When In4SnS8 (space group R3m) is calculated with r2SCAN + spin-orbit coupling (remark: The undoped crystal's own electrons and holes change the coefficient by 10 μV/K or more up to 10¹⁸ per cm³ at 600 K and up to 10¹⁹ at 900 K, and the second set's often at heavier doping and lower temperature too. Those values, of which some even have their sign reversed, hang on the gap, and on giving electrons and holes the same relaxation time. r2SCAN usually makes a gap too narrow. HSE06 gives these bands a gap of 1.26 eV), the Seebeck coefficient Sa of the undoped material at 600 K is -537 μV/K, the Seebeck coefficient Sa of the undoped material at 900 K is -350 μV/K, the intrinsic c-axis thermopower at 600 K is -458 μV/K and the intrinsic c-axis thermopower at 900 K is -308 μV/K.
When La2N2S (space group No. 15) is calculated with r2SCAN + spin-orbit coupling (remark: The undoped crystal's own electrons and holes change the coefficient by 10 μV/K or more up to 10¹⁹ per cm³ at 900 K, and the second set's often at heavier doping and lower temperature too. Those values hang on the gap, and on giving electrons and holes the same relaxation time. r2SCAN usually makes a gap too narrow. HSE06 gives these bands a gap of 1.26 eV), the Seebeck coefficient along the maximum-conductivity direction at zero doping and T = 600 K is 418 μV/K, the Seebeck coefficient along the maximum-conductivity direction at zero doping and T = 900 K is 343 μV/K, the intrinsic Seebeck coefficient along the second most conductive axis at 600 K is -501 μV/K, the intrinsic Seebeck coefficient along the second most conductive axis at 900 K is -372 μV/K, the Seebeck coeff. (intrinsic, 3rd most conductive direction, 600 K) is -697 μV/K and the Seebeck coeff. (intrinsic, 3rd most conductive direction, 900 K) is -499 μV/K.
We ran HSE06 + spin-orbit coupling on Ba3In2O5Te (space group No. 123) and found that its thermopower S (undoped, T = 300 K) is -362 μV/K, its thermopower S (undoped, T = 600 K) is -216 μV/K and its thermopower S (undoped, T = 900 K) is -161 μV/K.
We ran r2SCAN + spin-orbit coupling on YZn3N3 (space group No. 194) (remark: The undoped crystal's own electrons and holes change the coefficient by 10 μV/K or more up to 10¹⁸ per cm³ at 900 K, and the second set's often at heavier doping and lower temperature too. Those values hang on the gap, and on giving electrons and holes the same relaxation time. r2SCAN usually makes a gap too narrow. HSE06 gives these bands a gap of 1.84 eV) and found that its thermopower S (undoped, T = 600 K) is -530 μV/K and its thermopower S (undoped, T = 900 K) is -345 μV/K.